First-principles data

DFT-r2SCAN predicts that the (101) surface of Ti2TaCo3 (space group P4/mmm) (8.2 Å film) has a DOS within ~0.2 eV of EF of 0.801 states/eV per atom.
PBEsol+D3 predicts that a neutral Ga monovacancy (V_Ga) (site 1 of 8) in ordered GaSe₀.₃₇₅S₀.₆₂₅ (space group P1) (32-atom cell) (remark: doubtful) has a cell spin magnetic moment of 0.916 μ_B.
DFT-r2SCAN gives neutral interstitial Li (Liᵢ) in Li₃SbNi₂O₆ (space group C2/m) (36-atom cell, from the pure elements) a formation energy of 0.93 eV.
PET-OMAD-S (machine-learned potential) gives a neutral Ca antisite on the Ir site (Ca_Ir) in CaIr₄Zn₈ (space group I4/mmm) (26-atom cell, from the pure elements) a formation energy of 1.49 eV.
PET-OMat-S (machine-learned potential) gives ordered Sn₀.₂₅Si₀.₇₅ (space group Imm2) a V/N of 23.8 Å³/atom.
BEEF-vdW predicts that a neutral Ag monovacancy (V_Ag) (site 3 of 3) in Ca₄Ag₃Bi₈ (space group P4̄m2) (30-atom cell) has a DOS within ~0.4 eV of EF of 0.567 states/eV per atom.
mBEEF predicts that the (110) facet of YPd₂Sn (space group Fm3̄m) (4.7 Å film) has a workfunction of 3.37 eV.
DFT-HSE06 predicts that a Ti-for-Al substitution (Ti_Al) in ordered Ga₀.₅Al₀.₅Sb (space group I4̄2d) (1 in 10) has a computed maximum gap around the Fermi energy of 1.258 eV, a computed ε(lowest unoccupied) − ε(highest occupied) of 1.258 eV, a cell spin magnetic moment of 1 μ_B and a max. atomic spin moment ms of 1.005 μ_B.
DFT-PBEsol gives SnGaF5 (space group C2/c) a lattice parameter a of 8.406 Å, a b of 6.905 Å, a cell length c of 7.564 Å and an angle between the a and c axes of the conventional cell of 108.7 °.
DFT-r2SCAN predicts that Se substituting for N (next to 2 Hf, 2 Nb and 2 Ti) in HfTi2NbN4 (space group Cmmm) (1 in 16) has a lattice parameter a of 6.309 Å, a b of 8.811 Å, a cell length c of 3.154 Å, a doped-site bond distance d_avg, averaged over the 6 nearest neighbours of 2.487 Å and a change in cell volume per atom of 5.230 %.
DFT-HSE06 predicts that a S-for-P substitution (S_P) (next to 3 Ti and 3 V) in TiV₃C₂P₂ (space group P3m1) (1 in 8) has a DOS within ~0.4 eV of EF of 0.290 states/eV per atom.
DFT-PBEsol predicts that the (112̄0) facet of KMnVF₆ (space group P312) (5.5 Å film) has a surface energy σ of 0.41 J/m^2.
DFT-PBEsol gives BiAlB2O6 (space group C2) a lattice parameter a of 7.281 Å, a b of 5.796 Å and a cell length c of 6.993 Å.
SOGGA predicts that Mn4CoNiAl2 (space group P-4m2) (remark: doubtful) has a net magnetization of 0.46 μB/atom.
DFT (LDA) gives the (11-20) surface of V4C2PS (space group P-6m2) (7.6 Å film) a DOS within ~0.2 eV of EF of 0.783 states/eV per atom.
PET-OMat-S (machine-learned potential) gives Pt₃PdCoNiSi₆ (space group Pm) a formation enthalpy of -0.51 eV/atom.
MACE-MPA-0 (machine-learned potential) predicts that Fe₂Sc₄Si₃Ge (space group Cm) has a V/N of 16.3 Å³/atom.
DFT-r2SCAN gives Cu substituting for Cd in TlCdZrF7 (space group Cmcm) (1 in 4) a cell spin magnetic moment of 1 μ_B and a max. atomic spin moment ms of 0.826 μ_B.
DFT-r2SCAN gives Mg₃NiIn₃Ge₂ (space group P6̄2m) a formation enthalpy of -0.13 eV/atom.
DD-r2SCANH gives a neutral Zn monovacancy (V_Zn) (site 3 of 5) in MgCd₂Zn₅O₈ (space group Pm) (32-atom cell) (remark: doubtful) a computed maximum gap around the Fermi energy of 1.380 eV.
r2SCAN+D3(BJ) predicts that a neutral Cs monovacancy (V_Cs) in caesium metaphosphate (CsPO₃) (space group Pnma) (40-atom cell, from the pure elements) (remark: doubtful: the cell isn't fully relaxed) has a formation energy of 6.15 eV.
DFT-HSE06 gives the (010) facet of InGa₂P₂Sb (space group Imm2) (6.2 Å film) a computed band-gap energy of 0.00 eV.
DFT-HSE06 predicts that a neutral W antisite on the Ge site (W_Ge) in W₃MoGe₂Si₆ (space group C2/m) (36-atom cell, from the pure elements) (remark: doubtful: it includes the strain energy of another functional's geometry) has a formation energy of 3.18 eV.
DFT-r2SCAN gives an In-for-Sr substitution (In_Sr) (10-fold site) in palmierite-type strontium orthovanadate (16.7% In) a lattice parameter a of 5.615 Å, a cell length c of 19.85 Å, a doped-site bond distance d_avg, averaged over the 10 nearest neighbours of 2.705 Å and a change in cell volume per atom of -1.124 %.